Q: What does HSE06 hybrid DFT give for Bi2Au3Rb2Cs in R-3m, no. 166?
A: The computed min. direct gap is 1.571 eV.